Computed values

1. tetragonal SrCu₂Sn₂ in I4/mmm, tin-119 Mössbauer spectra: r2SCAN meta-GGA Sn IS vs. CaSnO₃ or SnO₂ 1.88 mm/s, quadrupole splitting ΔEQ of Sn -0.94 mm/s, EFG Vzz (Sn) 11.4 ×10²¹ V/m², asymmetry parameter of the electric field gradient at Sn 0.00
2. Ca8In2SiN4 in Ibam: r2SCAN meta-GGA Pugh's ratio B/G 1.60, vl 5.28 km/s, shear wave velocity 3.08 km/s, Debye sound velocity vD 3.42 km/s, Debye temperature 360 K, amorphous limit of the lattice thermal conductivity 0.80 W/(m·K)